First-principles data

We ran PBEsol + Boltzmann transport with electron-phonon scattering on L12 AlZr3 (remark: the same calculation in r2SCAN missed its lab check on Hall coefficients for a constant mean free path; may not be converged; the functionals disagree on the Hall coefficient's sign) and found that its normal Hall coefficient at 295 K (low field, negative for n-type conduction) is -0.089 ×10⁻¹⁰ m³/C and its lattice-scattering-limited Hall mobility at 295 K is 0.29 cm²/Vs.
We ran PBEsol + Boltzmann transport with a constant relaxation time on LaOs2B2 (space group Fddd) (r2SCAN structure, axes a < b < c) (remark: the same calculation in r2SCAN missed its lab check on Hall coefficients for a constant mean free path; the mean Hall coefficient's sign depends on the scattering that is assumed; so anisotropic that a polycrystal's value can lie far from the mean) and found that its normal Hall coefficient at 295 K (low field along a, negative for n-type conduction) is -5.91 ×10⁻¹⁰ m³/C, its ordinary Hall coefficient for B ∥ b and ω_cτ ≪ 1 at 295 K (R_H < 0 for electrons) is -3.28 ×10⁻¹⁰ m³/C, its low-field ordinary Hall coefficient R_H at 295 K for B ∥ c is 0.578 ×10⁻¹⁰ m³/C and its ordinary Hall effect (OHE) coefficient averaged over orientations at 295 K (weak field, negative for electrons) is -2.87 ×10⁻¹⁰ m³/C.